With rigid-ion Morse (force field), we obtain for monoclinic Mg2Ge3O8 (space group C2/m, #12) a modulus of rigidity (Hill average) of 58.55 GPa, a modulus of elasticity (Hill average) of 156.6 GPa, a ν_H of 0.337, a v_L (polycrystal) of 7.064 km s⁻¹, an isotropic aggregate V_S of 3.502 km s⁻¹ and a Debye temperature from elastic constants of 533.5 K.
With rVV10, we obtain for monoclinic ordered Sn0.5Ge0.5Se2 (space group C2/c, #15) (remark: doubtful: it relaxed to a cell whose proportions differ from the given one's by over 8%) a modulus of rigidity (Hill average) of 15.16 GPa, a modulus of elasticity (Hill average) of 39.61 GPa and a ν_H of 0.306.
With MACE-MPA-0 (machine-learned potential), we obtain for orthorhombic CoNi3Al3 (space group Imm2, #44) a modulus of rigidity (Hill average) of 58.70 GPa, a modulus of elasticity (Hill average) of 156.1 GPa, a ν_H of 0.329, a v_L (polycrystal) of 6.117 km s⁻¹, an isotropic aggregate V_S of 3.085 km s⁻¹ and a Debye temperature from elastic constants of 447.9 K.
Calculations on tetragonal Ba2Sc2Sb2P (space group I4/mmm, #139) with MACE-MPA-0 (machine-learned potential) yield a modulus of rigidity (Hill average) of 24.49 GPa, a modulus of elasticity (Hill average) of 60.71 GPa, a C11 of 105.5 GPa, a C12 of 20.76 GPa, a C13 of 11.72 GPa and a C33 of 63.15 GPa.